{"compound": "α-quartz SiO2(0001) with 9.7 F per nm²", "system": "surface O atom (bonded to 2 Si; 2.4 Å below the surface's top heavy atom; one of 7 alike)", "method": "r2SCAN ΔSCF on r2SCAN+rVV10 geometries", "remark": "its lab check passed, but had no case like this", "vacuum-referenced O 1s core-level binding energy calibrated against one experimental peak [eV]": 539.33, "O 1s chemical shift referenced to the substrate's own O 1s line [eV]": 0.33, "initial-state contribution to the O 1s core-level shift relative to the substrate peak [eV]": 0.08, "O 1s core-level shift from the substrate line (final-state part only) [eV]": 0.25}
{"compound": "binding of the C3H6NO2⁻ anion to [Cu(H2O)6]²⁺ yielding [Cu(C3H6NO2)(H2O)4]⁺ + 2 H2O in water", "system": "ligand, in any protonation state: β-alaninate", "method": "PBE0-D3(BJ)/SMD//B3LYP-D4 with no outer waters", "remark": "the same calculation in ωB97M-V/SMD missed its lab check; the method's mean absolute error on like measurements is 8.8 log units", "log₁₀ K_bind (25 °C)": 20.0}